Calculations on Na₂WCl₆ (P2₁/c) with HSE06 yield a calculated VBM–CBM gap of 1.55 eV.

With HSE06, we obtain for barium stannate (C2/c) a calculated VBM–CBM gap of 4.13 eV. Experiment gives BaSnO3 (perovskite, Pm-3m) a band gap of 3.1 eV.

Calculations on Tl₂Ce₂TiS₆ (C2/m) with HSE06 yield a calculated VBM–CBM gap of 1.61 eV.

With r²SCAN+U, we obtain for MgMn₃CrO₈ (Cm) a calculated VBM–CBM gap of 1.01 eV.